First-principles data

According to r2SCAN+rVV10, free-standing puckered GeS ML with Ge at one S site (remark: the same atoms are lower as another defect; such values missed their lab check) has a (+/0) thermodynamic transition level above the valence band edge of -0.07 eV, a (+/0) thermodynamic transition level below the conduction band edge of 2.05 eV, an absolute (+1/0) transition level (vacuum level = 0) of -5.41 eV, a (0/-) thermodynamic transition level above the valence band edge of 1.40 eV, a (0/-) thermodynamic transition level below the conduction band edge of 0.58 eV and an absolute (0/-1) transition level (vacuum level = 0) of -3.93 eV.
According to HSE06, interstitial hydrogen in amorphous indium zinc oxide (In:Zn = 1:1) (mean over 3 sites with 3 Zn around the hydroxyl's O, Fermi level at the conduction band minimum, against ½H2) (remark: a learned potential made the glass; not checked against measurements) has an E^f (q = +1) of -1.15 eV.
At the r2SCAN ΔSCF level, a Zn atom (neighbours O at 1.92, 1.99, 2.05 and 2.06 Å; nearest metal Ga at 2.76 Å; 2.27 Å from the defect) at interstitial H (charge +1; as a hydroxyl; nearest metals Zn at 2.3 Å, Zn at 2.3 Å, Zn at 2.5 Å, In at 2.6 Å and Ga at 2.9 Å) in InGaZnO4 in the amorphous state (remark: not checked against measurements; a learned potential made the glass; without the cell's charged background, about 0.2 eV higher per unit of positive charge) shows a zinc 2p core-level binding energy minus its mean value in the film without defects of 0.67 eV.
According to HSE06, Cr_Si in sinoite (disilicon dinitride oxide) (remark: a charge may not be stable; a further charge may be stable; the carriers may be the host's own; this method missed its lab check) has a lowest value of q among the stable charge states of -4 e.
According to transition-state theory on optB88-vdW//r2SCAN+rVV10 (no better than guessing on published processes), the initial uptake of MoCl5 after the inhibitor 3-hexyne (100 Pa; a full layer wherever it stays) on bare platinum(111) versus amorphous SiO2, OH coverage 4.1 nm⁻² (P_prec = 10 Pa) (remark: r2SCAN+rVV10 missed its lab check on sticking probabilities; first steps on ideal surfaces, not a film's selectivity; one patch of a glass that a learned potential made; the limits are for a further step that takes 1 s or no time; the slab has a lower form; this approach missed its lab check on selectivity; uptake on Pt(111) is rough; uptake on SiO2 may be too low) has a lower limit of log10 of the uptake-rate ratio Pt(111)/SiO2 at 250 °C of -20.0, a lower limit of log10 of the uptake-rate ratio Pt(111)/SiO2 at 400 °C of -19.1, a lower limit of log10 of the uptake-rate ratio Pt(111)/SiO2 at 550 °C of -18.1, an upper bound for the uptake rate on Pt(111) relative to that on SiO2, as log10, at 250 °C of 0.0, an upper bound for the uptake rate on Pt(111) relative to that on SiO2, as log10, at 400 °C of -9.4 and an upper bound for the uptake rate on Pt(111) relative to that on SiO2, as log10, at 550 °C of -7.9.
According to r2SCAN+rVV10, CHF3 on an otherwise clean Rh(111) surface (coverage 1.01 × 10¹⁴ cm⁻², molecular state) has a net QTAIM charge of the adsorbate of -0.05 e and an adsorbate-induced work function change of 0.05 eV.
According to a mean-field microkinetic model on RPBE//rev-vdW-DF2 (worse than guessing on published processes), Ru thermal ALD on a substrate of Ru(0001) (pulse sequence: Ru(1,5-COD)(CO)3, O2, NH3) (doses: 10 Pa for 2 s then 100 Pa for 10 s then 100 Pa for 10 s, with 5 s purges, cod: 1,5-cyclooctadiene) (remark: this model missed its lab check; the model has no sink for the precursor's carbon, so any that stays limits growth; etching; that may be false, as this functional puts deposition too far uphill; the cycles swing, perhaps falsely, and their mean is taken; etching may be this functional's error) has a net Ru GPC at 400 °C of -0.58 atoms/nm².
According to r2SCAN+rVV10, isolated Ca atom on substrate-free 1H-WS2 single layer with two side-by-side through-thickness S divacancies (at its adsorption site) (remark: this method missed its lab check) has a distance of the atom from the monolayer mid-plane of 2.54 Å.
At the ωB97M-V//ωB97X-D3(BJ) level, gaseous InBr3(SMe2) (name: tribromo(dimethyl sulfide)indium) shows an In 5s character of the excess-electron orbital in the relaxed anion of 42 %, a Br 4p character of the excess-electron orbital in the relaxed anion of 40 %, an In 5p character of the excess-electron orbital in the relaxed anion of 12 %, a proportion of the additional electron's orbital in the relaxed negative ion not described by the free atoms' occupied shells of 4 % and an excess-electron orbital RMS radius (optimised anion) of 2.5 Å.
At the PBE0-D3(BJ) level, the gas-phase reaction Ge(SH)4 → Ge(SH)3 + SH (remark: not checked against measurements) shows a bond dissociation enthalpy (BDE) at 298 K of 295.5 kJ mol⁻¹ and an entropy of reaction at 298 K and 1 bar of 158 J/(mol K).
According to ωB97X-D3(BJ), gaseous TaCl2Br3⁻ (doublet, anion of: tribromodichlorotantalum) has a min ∠Br-Ta-Cl of 90 deg, a ∠(Br–Ta–Cl)_max of 179 deg and a bond angle ∠(Cl–Ta–Cl) of 91 deg.
At the r2SCAN+rVV10 level, a free-standing (001)-cut membrane of rutile-structured GeO2 (P42/mnm) comprising 16 cationic layers (without adsorbed species) (remark: the same calculation in HSE06 missed its lab check; the k-mesh can miss a band edge) shows an ionisation energy I from bulk Ev (mean of top and bottom faces) of 7.12 eV.
At the RPBE//rev-vdW-DF2 level, Al-terminated Al3Ti(110) with an adlayer of N atoms (surface cell area 1.4 nm²) (remark: not checked against measurements; the surface itself rearranges; lies above a mixture of thinner and denser layers in rev-vdW-DF2; may be far too high, as forms that rebuild the surface were set aside) shows an average formation energy per adsorbate with respect to N2 gas, 10.7 adsorbates/nm² of -0.95 eV and an average formation energy per adsorbate with respect to N2 gas, 13.6 adsorbates/nm² of -0.94 eV.
At the r2SCAN level, an O dangling bond (backed by one Si) with added H near the interface of SiO2 on Si(001) (model 2) (3.8 Å from interface 2 on the amorphous SiO2 side) (remark: one site in one model; its depth differs with its charge; a lower structure may be missing; the same calculation in HSE06 missed its lab check) shows an energy required to remove H as a free atom with EF at the top of the Si valence band of 4.77 eV, a binding energy relative to an isolated H atom with the Fermi level at Si midgap (positive = bound) of 4.39 eV and a binding energy Eb with respect to a free H atom (EF at the Si CBM, Eb > 0 if bound) of 4.01 eV.
According to r2SCAN, substitutional Cl on the Co site at the Σ3 (112)[1-10] symmetric tilt grain boundary in CoSi2 (fluorite structure) (most stable site, solute coverage of 1 atom per 1.04 nm²) has a shortest Cl-Si distance from the solute of 2.18 Å, a shortest Cl-Co distance from the solute of 2.93 Å, a q_Bader of the Cl solute of -0.97 e and an atomic volume of the Cl solute (Voronoi) of 15.8 Å3.
At the ωB97M-V//ωB97X-D3(BJ) level, the gas-phase dissociation Zr(OMe)3(SMe)⁻ → Zr(OMe)2(SMe) + OCH3⁻ (remark: not checked against measurements; the ion is at best metastable; a dipole-bound anion wouldn't show in this basis) shows a dissociation energy (T = 0 K) of 3.32 eV.
According to ωB97M-V//PBE0-D3(BJ), the gas-phase reaction PtCl3 → PtCl2 + Cl (remark: not checked against measurements; spin-orbit coupling is treated only roughly) has a bond dissociation enthalpy (BDE) at 298 K of 176.5 kJ mol⁻¹, a Gibbs free energy of reaction at 298 K and 1 bar of 147 kJ mol⁻¹, a Gibbs free energy of reaction at 500 K and 1 bar of 127 kJ mol⁻¹ and a Gibbs free energy of reaction at 700 K and 1 bar of 105 kJ mol⁻¹.
According to ωB97M-V//ωB97X-D3(BJ), gaseous Ir(hfac)(CO) (name: carbonyl(hexafluoroacetylacetonato)iridium) (remark: not checked against measurements) has an ionisation energy (vertical) of 8.39 eV, an adiabatic IP of 8.21 eV, a vertical electron affinity of 1.91 eV, an EA_ad of 2.44 eV and a negative-ion vertical detachment energy of 2.94 eV.
At the optB88-vdW//rev-vdW-DF2 level, C2H5 overlayer on Cu(111) (surface cell area 0.9 nm²) shows a ΔEf per adsorbate at 1.1 nm^-2 vs. CH4(g) and H2(g), mean of 1.61 eV, a ΔEf per adsorbate at 2.2 nm^-2 vs. CH4(g) and H2(g), mean of 1.59 eV, a ΔEf per adsorbate at 3.3 nm^-2 vs. CH4(g) and H2(g), mean of 1.58 eV, a ΔEf per adsorbate at 4.4 nm^-2 vs. CH4(g) and H2(g), mean of 1.55 eV, a ΔEf per adsorbate at 5.5 nm^-2 vs. CH4(g) and H2(g), mean of 1.60 eV and a ΔEf per adsorbate at 6.7 nm^-2 vs. CH4(g) and H2(g), mean of 1.68 eV.
According to r2SCAN, gadolinium-doped wurtzite Ga0.75Sc0.25N (8.33% of cation sites) (stress-free, single Ga32Sc12Gd4N48 special quasirandom structure, collective polarization reversal through the hexagonal-BN-like intermediate) has a spontaneous polarization Ps (half the switched charge along c) of 113.3 μC cm⁻².
According to RPBE-D3//r2SCAN+rVV10, Si0.5Ge0.5(100)-(2×1) with H-capped dimers (one H per dimer atom) and adsorbed CHF3 (coverage 0.82 × 10¹⁴ cm⁻², molecular state) (remark: not checked against measurements; one random arrangement of the alloy) has an E_ads (negative for stable adsorption) of -0.13 eV.
At the r2SCAN+rVV10 level, the reaction GeH4(g) → GeH3* + H* (dissociative adsorption; GeH3 goes to the C atom and H to the Si atom) at an atom of a step's edge and the lower terrace's nearest (bare Si and bare C) on otherwise H-covered 4H-SiC(000-1) with bilayer steps (2.62 nm² cell) shows a Ge-C bond length of the newly formed bond in the product of 2.02 Å and a H-Si bond length of the newly formed bond in the product of 1.48 Å.
According to r2SCAN on r2SCAN+rVV10 geometries, one H2O molecule in bridged organosilica glass (SiCOH) with 25% CH2 and 75% O bridges (simulated as Si32C16O48H32) (energetically preferred site in one glass model, centered 2.19 Å from the nearest atom of the unperturbed network, closest approach H–O at 1.96 Å) (remark: not checked against measurements; the glass is a bond-switching model) has an energy of solution from the gas phase (negative if energetically favourable) of -0.35 eV.
According to PBEsol, an Al adatom on Ti(0001) (remark: the program warned about an electronic state) has a distance to the closest Ti atom at the transition state for the easiest surface hop of 2.47 Å, a saddle-point height over the outermost atom of the clean surface, lowest-energy hopping path of 1.94 Å and an adatom local spin magnetic moment, magnitude, by Hirshfeld analysis at the saddle of the minimum-barrier hop of 0.01 μB.
At the r2SCAN level, HfO2, polar orthorhombic Pca21 structure, O sublattice 1.56% vacant with no charge compensation (single-domain (111)-oriented film, +2% biaxial strain, Hf32O63 supercell, axis 1 along the long axis, axis 3 along the polarization referenced to fluorite) (remark: not checked against measurements) shows a piezoelectric modulus d33,f of a laterally clamped film along the surface normal of -1.02 pm/V.
At the r2SCAN+rVV10 level, the band of the antisymmetric C-H stretch of CH3 bonded to Si (6 modes per cell) at the reacting site after the step SiMe3Cl → SiMe3* + Cl* on clean (100) face of silicon with p(2×2)-ordered buckled dimers (cell area 1.2 nm²) (remark: the product may have lower forms) shows a min. harmonic freq. in the band of 3081 cm-1 and a highest harmonic frequency in the band of 3104 cm-1.
According to ωB97M-V//ωB97X-D3(BJ), gaseous SiMe(OSiMe3) (name: methyl(trimethylsiloxo)silicon) (remark: not checked against measurements) has an adiabatic IP of 7.56 eV.
According to a mean-field microkinetic model on r2SCAN+rVV10//rev-vdW-DF2 (worse than guessing on published processes), thermal ALD of CoSi on Co/Si-terminated CoSi(100) from Co(CH2CHCH2)(CO)3, then SiH4 (doses: 10 Pa for 2 s then 100 Pa for 10 s, with 5 s purges) (remark: this model missed its lab check; growth from the precursor alone may be false; the model has no sink for the precursor's carbon, so any that stays limits growth; the slab's lower magnetic state isn't used; unlimited, CVD-like growth from an endless supply of gas, off the film's composition, with solid SiC favoured) has a net Co GPC at 400 °C of 0.34 atoms/nm² and a net Si GPC at 400 °C of 0.68 atoms/nm².
At the r2SCAN+rVV10 level, the band of the O-H stretch of OH bonded to Si (one mode per cell) at the reacting site after the step O-H* + Hf(OMe)4 → O-Hf(OMe)3* + MeOH on α-cristobalite SiO2(101) surface with 4.9 single silanol groups per nm² (cell area 1.6 nm²) (remark: not checked against measurements; the product may have lower forms) shows an infrared intensity per cell for polarization perpendicular to the surface of 7.1 km/mol.
At the r2SCAN+rVV10 level, ZrCp(NMe2)3 adsorbed on θ-TaN(0001), with a full layer of NH in the places of the next N (coverage 1.12 per nm², intact) (remark: an idealized termination) shows a net QTAIM charge of the adsorbate of 0.01 e and an adsorbate-induced work function change of -0.01 eV.
According to r2SCAN-D4//ωB97X-D3(BJ), the gas-phase dissociative electron attachment e⁻ + InMe(NHtBu) → InMe + NHtBu⁻ (remark: not checked against measurements) has a 0 K thermochemical threshold energy of 0.75 eV.
According to r2SCAN+rVV10, pseudomorphic Re/Ir(100) (2 monolayers) has a vacuum level relative to the Fermi level of 4.86 eV, a minimum interatomic distance between the first monolayer and substrate Ir of 2.72 Å, a first-layer Bader charge per atom of 0.36 e, an abs(μ_spin) per atom (Hirshfeld, top layer) of 0.00 μB and a surface-layer d-band centre with respect to the Fermi level of -0.84 eV.